First-principles data

Formula & Symmetry & Case & Theory & Result \\
\hline
Hf2TaMoC4 & R-3m & (01-18) surface & the study of adsorption in HSE06+D4 (starting from r2SCAN's structures) & adsorption energy of hydrogen from HSE06 with the D4 dispersion correction -0.37 eV; adsorption energy of nitrogen from HSE06 with the D4 dispersion correction -0.52 eV; HSE06+D4 adsorption energy difference (H minus N) 0.15 eV \\
HfSe$_2$S & P2$_1$/m & - & r2SCAN+rVV10 & mass per unit volume 6.87 g/cc; decomposition energy ΔE$_d$ (compound minus competing phases) -7 meV per atom; atomization energy per atom 5.07 eV/atom \\
W2Fe2GaSb & I-42d & - & r2SCAN+rVV10 & mass per unit volume 11.97 g/cc; decomposition energy ΔE$_d$ (compound minus competing phases) 282 meV per atom; atomization energy per atom 5.21 eV/atom \\
CuAuTe3 & P3m1 & - & r2SCAN+rVV10 & theoretical band gap 0.00 eV \\
Sr$_2$IrTaO$_6$ & P2$_1$/c & - & r2SCAN & mass per unit volume 8.48 g/cc; decomposition energy ΔE$_d$ (compound minus competing phases) 11 meV per atom; atomization energy per atom 6.25 eV/atom \\
BaBi$_2$O$_6$ & P$\bar{3}$1m & - & HSE06 & magnetic moment per atom 0.00 μ_B/atom \\
C15 LaIr$_2$ & - & - & r2SCAN & mass per unit volume 15.22 g/cc; decomposition energy ΔE$_d$ (compound minus competing phases) -116 meV per atom; atomization energy per atom 6.84 eV/atom; DOS at the Fermi level 0.31 per eV per atom \\
Al$_2$Si$_2$O$_7$ & P2$_1$/c & (001)-oriented surface & r2SCAN & surface energy 1.49 J m-2 \\
TlCa$_7$W$_8$O$_{32}$ & P$\bar{4}$ & - & r2SCAN+U+rVV10 & mass per unit volume 6.61 g/cc; decomposition energy ΔE$_d$ (compound minus competing phases) 20 meV per atom \\
Ca$_3$BiI$_3$ & P2$_1$/m & - & r2SCAN+rVV10 & B$_0$ 21 GPa \\
K$_6$FeSb$_5$S$_{12}$ & C2 & - & r2SCAN+rVV10 & mass per unit volume 3.15 g/cc; decomposition energy ΔE$_d$ (compound minus competing phases) 36 meV per atom; atomization energy per atom 3.42 eV/atom \\
Li$_6$Cd$_2$ZnSi$_3$Se$_{12}$ & Pmn2$_1$ & - & HSE06 & theoretical E$_g$ (with SOC) 2.95 eV \\